{"formula": "PtAl2", "sg": "Fm-3m", "case": "interstitial Cl, another low site, Cl next to 2 Al and 2 Pt, host Al displaced off the lattice sites, 1.57 Å from the nearest ideal Al site", "xc": "r2SCAN", "vibrational energy ħω of Cl in the fixed host (lowest of three modes) [meV]": 14, "vibrational energy ħω of Cl in the fixed host (middle of three modes) [meV]": 33, "vibrational energy ħω of Cl in the fixed host (highest of three modes) [meV]": 39}
{"formula": "ditantalum nitride (Ta2N)", "sg": "P-31m", "case": "bound Cl–vacancy pair, with the vacancy on the Ta site,, Cl next to 5 Ta and 4 N", "xc": "r2SCAN", "vibrational energy ħω of Cl in the fixed host (lowest of three modes) [meV]": 22, "vibrational energy ħω of Cl in the fixed host (middle of three modes) [meV]": 31, "vibrational energy ħω of Cl in the fixed host (highest of three modes) [meV]": 42}